Simulation summary

r²SCAN predicts that MnPt5Zn2 in I4/mmm has a manganese 3d occupation number per atom of 5.4, a barycentre of the filled part of the Mn 3d band referenced to the Fermi energy of -3.02 eV, a platinum 5d occupation number per atom of 9.2, a barycentre of the filled part of the Pt 5d band referenced to the Fermi energy of -3.29 eV, a zinc 3d occupation number per atom of 10 and a barycentre of the filled part of the Zn 3d band referenced to the Fermi energy of -7.38 eV.
r²SCAN gives orthorhombic YZnIn in Imm2 an indium 5p occupation number per atom of 2.8 and a barycentre of the filled part of the In 5p band referenced to the Fermi energy of -2.46 eV.
r²SCAN predicts that hexagonal YCo₆Si₄ in P6̄m2 has an yttrium 4d occupation number per atom of 2.4, a barycentre of the filled part of the Y 4d band referenced to the Fermi energy of -3.07 eV, a cobalt 3d occupation number per atom of 8.0, a barycentre of the filled part of the Co 3d band referenced to the Fermi energy of -1.97 eV, a silicon 3p occupation number per atom of 3.0 and a barycentre of the filled part of the Si 3p band referenced to the Fermi energy of -4.26 eV.
r2SCAN+U gives AcNiOsO6 in P312 an osmium 5d occupation number per atom of 4.8, a barycentre of the filled part of the Os 5d band referenced to the valence band edge Ev of -6.18 eV, an oxygen 2p occupation number per atom of 4.8 and a barycentre of the filled part of the O 2p band referenced to the valence band edge Ev of -3.81 eV.
r²SCAN predicts that Hf5Mn4Rh in P4/mmm has a hafnium 5d occupation number per atom of 3.1, a barycentre of the filled part of the Hf 5d band referenced to the Fermi energy of -2.26 eV, a manganese 3d occupation number per atom of 5.9, a barycentre of the filled part of the Mn 3d band referenced to the Fermi energy of -1.78 eV, a rhodium 4d occupation number per atom of 8.3 and a barycentre of the filled part of the Rh 4d band referenced to the Fermi energy of -3.33 eV.
r²SCAN gives La2Y2Co in C2/m a lanthanum 5d occupation number per atom of 2.4, a barycentre of the filled part of the La 5d band referenced to the Fermi energy of -1.36 eV, a lanthanum 4f occupation number per atom of 0.1, a barycentre of the filled part of the La 4f band referenced to the Fermi energy of -1.17 eV, an yttrium 4d occupation number per atom of 1.9 and a barycentre of the filled part of the Y 4d band referenced to the Fermi energy of -1.23 eV.
r2SCAN+rVV10 gives orthorhombic CdCl₂·H₂O in Cmcm a chlorine 3p occupation number per atom of 5.6 and a barycentre of the filled part of the Cl 3p band referenced to the valence band edge Ev of -1.48 eV.
r²SCAN predicts that monoclinic Ca₂AuAl in P2₁/m has a gold 5d occupation number per atom of 9.8, a barycentre of the filled part of the Au 5d band referenced to the Fermi energy of -5.03 eV, an aluminum 3p occupation number per atom of 3.1 and a barycentre of the filled part of the Al 3p band referenced to the Fermi energy of -1.72 eV.
r2SCAN+U predicts that orthorhombic KNa₂CrO₄ in I222 has a potassium 3p occupation number per atom of 6.0, a barycentre of the filled part of the K 3p band referenced to the valence band edge Ev of -13.89 eV, a chromium 3d occupation number per atom of 3.9, a barycentre of the filled part of the Cr 3d band referenced to the valence band edge Ev of -4.98 eV, an oxygen 2p occupation number per atom of 5.0 and a barycentre of the filled part of the O 2p band referenced to the valence band edge Ev of -3.85 eV.
r²SCAN predicts that orthorhombic Y₆AuZn₅ in Cmmm has an yttrium 4d occupation number per atom of 2.4, a barycentre of the filled part of the Y 4d band referenced to the Fermi energy of -1.89 eV, a gold 5d occupation number per atom of 9.5, a barycentre of the filled part of the Au 5d band referenced to the Fermi energy of -5.13 eV, a zinc 3d occupation number per atom of 9.9 and a barycentre of the filled part of the Zn 3d band referenced to the Fermi energy of -7.23 eV.
r²SCAN gives tetragonal Ti₂NbFe₅B₂ in P4/mbm a titanium 3d occupation number per atom of 2.8, a barycentre of the filled part of the Ti 3d band referenced to the Fermi energy of -1.94 eV, a niobium 4d occupation number per atom of 4.3, a barycentre of the filled part of the Nb 4d band referenced to the Fermi energy of -2.82 eV, an iron 3d occupation number per atom of 6.9 and a barycentre of the filled part of the Fe 3d band referenced to the Fermi energy of -1.78 eV.
r2SCAN+U gives Ge2VO6 in P21/c an oxygen 2p occupation number per atom of 5.0 and a barycentre of the filled part of the O 2p band referenced to the valence band edge Ev of -3.94 eV.